Calculated properties

With r2SCAN meta-GGA, we obtain for tetragonal LiTaO<sub>3</sub> (lithium metatantalate) (No. 127) an electron mass m* in the basal (ab) plane of 0.67 m_e and an electron effective mass along the c axis of 0.30 m_e.
With r2SCAN+rVV10, we obtain for CuOsBr6 (C2/m) an electron effective mass along b of 2.1 m_e and an electron effective mass along a direction 2° from [001] of 5.0 m_e.
Calculations on Ca3SnTe4 (P4/mmm) with r2SCAN+rVV10 yield an electron mass m* in the basal (ab) plane of 0.12 m_e and an electron effective mass along the c axis of 2.7 m_e.
With r2SCAN+rVV10, we obtain for triclinic C<sub>12</sub>H<sub>8</sub>CdN<sub>2</sub>O<sub>5</sub> (No. 2) an electron effective mass along a direction 6° from [1−1−1] of 1.6 m_e, an electron effective mass along a direction 20° from [110] of 4.4 m_e and an electron effective mass along a direction 21° from [101] of 13 m_e.
Calculations on monoclinic C<sub>8</sub>H<sub>10</sub>N<sub>4</sub> (No. 14) with r2SCAN+rVV10 yield an effective mass of electrons in the [101] direction of 1.3 m_e, an electron effective mass at 20° from the a axis of 4.0 m_e and an electron effective mass along b of 11 m_e.
With r2SCAN meta-GGA, we obtain for monoclinic Ba<sub>8</sub>Bi<sub>4</sub>O<sub>17</sub> (No. 8) an electron effective mass along a direction 5° from [001] of 0.77 m_e, an electron effective mass along b of 3.3 m_e and an electron mass in a direction 5° away from the perpendicular to the b–c plane of 7.7 m_e.
Calculations on monoclinic Tl<sub>2</sub>BaSn<sub>2</sub>S<sub>4</sub> (No. 12) with r2SCAN+rVV10 yield an electron mass in a direction 25° away from the perpendicular to the b–c plane of 0.11 m_e, an electron effective mass along a direction 20° from [10−1] of 3.1 m_e and an electron effective mass along b of 3.1 m_e.
With r2SCAN+U, we obtain for tetragonal Rb<sub>2</sub>V<sub>4</sub>O<sub>9</sub> (No. 84) an electron mass m* in the basal (ab) plane of 36 m_e.
With r2SCAN meta-GGA, we obtain for orthorhombic LaTiSe<sub>3</sub> (No. 62) an electron effective mass along b of 1.7 m_e, an electron effective mass m<sub>e</sub>* along the a direction of 3.2 m_e and an electron effective mass along the c axis of 5.4 m_e.
Calculations on monoclinic BiMnSe<sub>2</sub>Cl (No. 12) with r2SCAN+rVV10 yield an electron effective mass along b of 0.21 m_e, an electron effective mass along a direction 22° from [101] of 0.61 m_e and an electron effective mass along a direction 6° from [10−1] of 0.80 m_e.
Calculations on C6H4AgNO2 (P21/c) with r2SCAN+rVV10 yield an electron effective mass along b of 1.7 m_e, an electron effective mass m<sub>e</sub>* along the a direction of 2.2 m_e and an effective mass of electrons along the ab-plane normal of 18 m_e.
With r2SCAN+U, we obtain for rhombohedral TlV(SO<sub>4</sub>)<sub>2</sub> (No. 148) an electron mass m* in the basal (ab) plane of 6.8 m_e.
With r2SCAN meta-GGA, we obtain for PbAl2Ti2O8 (P-3) an electron mass m* in the basal (ab) plane of 5.7 m_e and an electron effective mass along the c axis of 6.2 m_e.
With r2SCAN meta-GGA, we obtain for monoclinic Li<sub>2</sub>Dy<sub>2</sub>ZrS<sub>6</sub> (No. 12) an electron m* at 3° relative to the a–b plane normal of 0.80 m_e and an effective mass of electrons in the plane perpendicular to that direction of 0.55 m_e.
Calculations on 2H-tungsten(IV) selenide with r2SCAN+rVV10 yield an electron mass m* in the basal (ab) plane of 0.54 m_e and an electron effective mass along the c axis of 0.48 m_e.
With r2SCAN+U, we obtain for monoclinic Cs<sub>2</sub>Rb<sub>4</sub>ZnFeO<sub>5</sub> (No. 8) an electron effective mass along a direction 3° from [10−1] of 0.57 m_e and an effective mass of electrons in the plane perpendicular to that direction of 0.42 m_e.
Calculations on orthorhombic Ba<sub>2</sub>YCr<sub>3</sub>O<sub>7</sub> (No. 47) with r2SCAN+U yield an electron effective mass m<sub>e</sub>* along the a direction of 0.60 m_e, an electron effective mass along b of 2.7 m_e and an electron effective mass along the c axis of 39 m_e.
With r2SCAN+rVV10, we obtain for YBi3Se6 (P21/m) an electron effective mass at 8° from the a axis of 0.35 m_e, an electron effective mass along b of 0.68 m_e and an electron m* at 8° relative to the a–b plane normal of 1.6 m_e.
With r2SCAN meta-GGA, we obtain for La(SeO3)F (P21/c) an electron mass in a direction 2° away from the perpendicular to the b–c plane of 1.5 m_e, an electron effective mass along b of 3.5 m_e and an electron effective mass along a direction 2° from [001] of 5.1 m_e.
Calculations on Pb2PdBr6 (P21/c) with r2SCAN+rVV10 yield an electron effective mass along b of 1.9 m_e, an electron effective mass along a direction 14° from [001] of 2.2 m_e and an electron mass in a direction 14° away from the perpendicular to the b–c plane of 3.7 m_e.
Calculations on CsNi(CN)2Cl (I4/mmm) with r2SCAN meta-GGA yield an electron mass m* in the basal (ab) plane of 28 m_e and an electron effective mass along the c axis of 3.4 m_e.
With r2SCAN+rVV10, we obtain for monoclinic C<sub>11</sub>H<sub>19</sub>NO (No. 4) an electron effective mass along b of 1.7 m_e, an electron mass in a direction 4° away from the perpendicular to the b–c plane of 4.5 m_e and an electron effective mass along a direction 4° from [001] of 34 m_e.
With r2SCAN+rVV10, we obtain for trigonal La<sub>2</sub>SiBr<sub>2</sub> (No. 164) an electron mass m* in the basal (ab) plane of 0.29 m_e and an electron effective mass along the c axis of 1.0 m_e.
Calculations on monoclinic NaLiPuO<sub>3</sub> (No. 11) with r2SCAN meta-GGA yield an electron effective mass along b of 4.7 m_e.
With r2SCAN meta-GGA, we obtain for orthorhombic Nb<sub>2</sub>O(PO<sub>4</sub>)<sub>2</sub> (No. 64) an electron effective mass along the c axis of 1.6 m_e, an electron effective mass m<sub>e</sub>* along the a direction of 6.6 m_e and an electron effective mass along b of 6.8 m_e.
With r2SCAN+U, we obtain for monoclinic RbFeRu<sub>2</sub>O<sub>8</sub> (No. 12) an electron effective mass m<sub>e</sub>* along the a direction of 1.5 m_e and an electron effective mass along b of 4.8 m_e.
Calculations on Li3YSc2Te6 (C2/m) with r2SCAN+rVV10 yield an electron effective mass along b of 0.46 m_e, an electron effective mass at 4° from the a axis of 0.48 m_e and an electron m* at 4° relative to the a–b plane normal of 0.70 m_e.
With r2SCAN meta-GGA, we obtain for rhombohedral MgIrF<sub>6</sub> (No. 148) an electron mass m* in the basal (ab) plane of 23 m_e and an electron effective mass along the c axis of 8.7 m_e.
Calculations on rhombohedral In<sub>3</sub>CrF<sub>6</sub> (No. 148) with r2SCAN+U yield an electron mass m* in the basal (ab) plane of 0.83 m_e and an electron effective mass along the c axis of 0.74 m_e.
With r2SCAN+rVV10, we obtain for monoclinic RbCrP<sub>2</sub>Se<sub>5</sub>S<sub>2</sub> (No. 5) an electron effective mass along b of 2.4 m_e, an electron mass in a direction 13° away from the perpendicular to the b–c plane of 23 m_e and an electron effective mass along a direction 13° from [001] of 33 m_e.
Calculations on Li3MnAsO6 (C2) with r2SCAN+U yield an electron effective mass m<sub>e</sub>* along the a direction of 4.8 m_e, an electron effective mass along b of 16 m_e and an effective mass of electrons along the ab-plane normal of 20 m_e.
With r2SCAN+rVV10, we obtain for monoclinic C<sub>6</sub>H<sub>10</sub>CdCl<sub>4</sub>N<sub>2</sub> (No. 14) an electron effective mass along a direction 8° from [001] of 0.79 m_e, an electron effective mass along b of 0.95 m_e and an electron mass in a direction 8° away from the perpendicular to the b–c plane of 2.9 m_e.